Crystal & Space group & System & Method & Calculated energy band gap [eV] \\
\hline
Ga$_3$PAs$_2$ & P3m1, No. 156 & - & hybrid DFT (HSE06) & 1.73 \\
Cd3ZnSTe3 & P3m1 & - & BEEF-vdW & 0.26 \\
AlB$_2$N$_3$ & I$\bar{4}$m2, No. 119 & (110) plane strained biaxially by +0.75% & hybrid DFT (HSE06) & 4.45 \\
Ba$_2$IrZnN & P4/mmm, No. 123 & - & hybrid DFT (HSE06) & 0.00 \\
MoAu$_3$Zn$_2$ & P4/mmm, No. 123 & lattice fixed to that of MoRh$_3$Zn$_2$ & DFT (PBEsol) & 0.00 \\
Sr2HgO3 & R-3m & - & DFT-LDA & 2.32 \\
SrThCl$_6$ & R$\bar{3}$, No. 148 & shear strain of +0.75% between the [11$\bar{2}$0] and [0001] directions & DFT (r2SCAN) & 5.20 \\
RbBrF$_6$ & R$\bar{3}$m, No. 166 & (10$\bar{1}$0) plane strained biaxially by +1.5% & hybrid DFT (HSE06) & 5.36 \\